Calculated properties

- O atom in an interstitial position near the boundary between orthorhombic Hf$_{0.5}$Zr$_{0.5}$O$_{2}$(100) and amorphous SiO$_{2}$, distance to interface 2 = 1.0 Å, in a-SiO$_{2}$, CN(O) = 1 at q = +2, CN(Hf) = 1 and CN(Si) = 1 at q = -2: TASK (remark: one site in one model; includes a wider rearrangement of the stack; the defect moves or rebonds away from this site; its depth differs with its charge; the same calculation in HSE06 missed its lab check) transition level above valence band of orthorhombic Hf0.5Zr0.5O2 (+2/-2) 2.12 eV
- N-decorated V_O near the interface between the (100) face of orthorhombic Hf$_{0.5}$Zr$_{0.5}$O$_{2}$ and amorphous Al$_{2}$O$_{3}$, distance from interface 1 into the amorphous Al$_{2}$O$_{3}$: 0.0 Å: TASK (remark: one site in one model; the same calculation in HSE06 missed its lab check) transition level above valence band of orthorhombic Hf0.5Zr0.5O2 (+2/+1) 1.16 eV, transition level above valence band of orthorhombic Hf0.5Zr0.5O2 (+1/0) 1.44 eV, transition level above valence band of orthorhombic Hf0.5Zr0.5O2 (0/-1) 1.75 eV